1. gas-phase reaction MoO2Br2 + SiH3OSiOSiH3 → MoO2(SiBr(OSiH3)2)Br, second reactant: a molecular model of a twofold Si, which is a silylene; surface modeled: silica: ωB97M-V//ωB97X-D3(BJ) (remark: not checked against measurements; a species has a lower, rearranged form) ΔG of reaction at 300 °C and 1 bar -16.7 kJ mol⁻¹, ΔG of reaction at 400 °C and 1 bar 2.0 kJ mol⁻¹